Calculated properties

Within SOGGA, tetragonal YRuIrGa2 (space group I-4m2) is found to have a volume of 17.3 Å3/atom. tetragonal BaMnPF (space group P4/nmm) was studied in r2SCAN+rVV10, where its calculated VBM–CBM gap equals 0.00 eV.